Simulation summary

crystal; space group; case; functional; remark; result; observed
orthorhombic O1 S1 Y1; #64; -; HISS; -; calculated band gap 2.70 eV; -
Hf2SnSSe5; Cm; +1% uniaxial strain along [010]; r²SCAN+D3(BJ); -; "distance from Hf to its farthest first-shell neighbor 2.720 Å; avg. transverse strain ε_T -0.242 %"; -
rhombohedral Br1 H3 S1; #160; uniaxial [1-100] strain of +3%, laterally clamped; DD-r²SCANH; -; calculated direct gap E_g,dir 6.921 eV; -
C3Si; Pmma; -; SevenNet-l3i5 (machine-learned potential); "doubtful: it relaxed to a cell whose proportions differ from the given one's by over 8%; without LO-TO splitting"; highest Γ-point phonon frequency 1123 1/cm; -
epsilon-Bi2O3; -; (100) plane strained biaxially by +1.5%; optB86b-vdW; -; calculated band gap 2.38 eV; unstrained Bi2O3 (P21/c): band gap = 2.8 eV (approximate)
rhombohedral Ba1 Ni1 Zn2; #166; -; PBEsol; -; ΔE_f -0.17 eV/atom; -
trigonal As1 H1 K1 Na1; #156; fixed KNaPH cell; r²SCAN+D3(BJ)-ATM; -; "softest optical mode frequency at q = 0 (negative if unstable) 66.88 1/cm; mean high-frequency relative permittivity 4.630; static refractive index n(0) averaged over directions 2.152"; -
trigonal Mo4 Nb2 W3; #164; (0001) plane strained biaxially by -0.5%; r2SCAN; -; lattice strain Δd/d_0 of the (0001) planes 0.504 %; -